Calculated properties

r2SCAN run on amorphous InGaZnO4, O atom (bonded to 2 In and 2 Ga; 2.48 Å from the defect) at an O vacancy holding one H (charge -1; as H on metal; the missing O was bonded to 1 In, 1 Ga and 1 Zn; nearest metals In at 1.8 Å, Zn at 1.9 Å, Ga at 2.1 Å, In at 2.7 Å and In at 3.5 Å) (remark: not checked against measurements; a learned potential made the glass; it may ionize in a larger cell; metals trap two of the electrons, and in HSE06 such forms are almost never as stable as charge +1; without the cell's charged background, about 0.2 eV higher per unit of positive charge; with the core hole its sign may differ) finished: initial-state ΔBE(O 1s) vs. the O mean in the defect-free film = 0.29 eV, initial-state ΔBE(O 1s) vs. the same atom without the defect = 0.15 eV